With r2SCAN, we obtain for Y5Mg4Zn (space group P4/mmm) a small-sphere absorption in water over the 400–700 nm range of 20 μm²/μm³ and a small-sphere absorption in water over the 700–1350 nm range of 6.6 μm²/μm³.

Calculations on CuLa6Se5 (space group C2/m) with r2SCAN+rVV10 yield a small-sphere absorption in water over the 400–700 nm range of 25 μm²/μm³ and a small-sphere absorption in water over the 700–1350 nm range of 12 μm²/μm³.

With r2SCAN, we obtain for V2Ru3Ga (space group P4/mmm) a small-sphere absorption in water over the 400–700 nm range of 6.5 μm²/μm³ and a small-sphere absorption in water over the 700–1350 nm range of 2.7 μm²/μm³.

Calculations on Mo3RbS3 (space group P6_3/m) with r2SCAN yield a small-sphere absorption in water over the 400–700 nm range of 4.9 μm²/μm³ and a small-sphere absorption in water over the 700–1350 nm range of 0.89 μm²/μm³.

With r2SCAN, we obtain for LaMgPd (space group P-62m) a small-sphere absorption in water over the 400–700 nm range of 25 μm²/μm³ and a small-sphere absorption in water over the 700–1350 nm range of 5.6 μm²/μm³.

With r2SCAN, we obtain for PbSr2Ge2 (space group Cmmm) a small-sphere absorption in water over the 400–700 nm range of 15 μm²/μm³ and a small-sphere absorption in water over the 700–1350 nm range of 11 μm²/μm³.

Calculations on Au4Pd3Sc2 (space group C2/m) with r2SCAN yield a small-sphere absorption in water over the 400–700 nm range of 13 μm²/μm³ and a small-sphere absorption in water over the 700–1350 nm range of 6.7 μm²/μm³.

With r2SCAN, we obtain for InZr2Hf (space group P4/mmm) a small-sphere absorption in water over the 400–700 nm range of 14 μm²/μm³ and a small-sphere absorption in water over the 700–1350 nm range of 4.8 μm²/μm³.

Calculations on Pt6SrB2 (space group P6/mmm) with r2SCAN yield a small-sphere absorption in water over the 400–700 nm range of 19 μm²/μm³ and a small-sphere absorption in water over the 700–1350 nm range of 6.2 μm²/μm³.

With r2SCAN, we obtain for RhZrMg (space group Pnma) a small-sphere absorption in water over the 400–700 nm range of 15 μm²/μm³ and a small-sphere absorption in water over the 700–1350 nm range of 5.2 μm²/μm³.

Calculations on ScMg2In (space group P4/mmm) with r2SCAN yield a small-sphere absorption in water over the 400–700 nm range of 19 μm²/μm³ and a small-sphere absorption in water over the 700–1350 nm range of 6.7 μm²/μm³.

With r2SCAN, we obtain for Sn3Rh9Y3Si2 (space group P-62m) a small-sphere absorption in water over the 400–700 nm range of 16 μm²/μm³ and a small-sphere absorption in water over the 700–1350 nm range of 4.5 μm²/μm³.